First-principles data

* matlockite-type NdOCl, hole transport: HSE06 900 K Seebeck coefficient when doped to 1e+18 carriers per cubic centimeter 868 μV/K, 900 K Seebeck coefficient when doped to 1e+19 carriers per cubic centimeter 670 μV/K, 900 K Seebeck coefficient when doped to 1e+20 carriers per cubic centimeter 472 μV/K, 900 K Seebeck coefficient when doped to 1e+21 carriers per cubic centimeter 274 μV/K